Simulation summary

NbTaN2 in Pmm2, orthorhombic, O substituting for N (O_N) (next to 2 Nb and 4 Ta), 12.5% O by DFT (PBEsol) (remark: doubtful) -> density of states within about 0.4 eV of the Fermi energy 0.165 states/eV per atom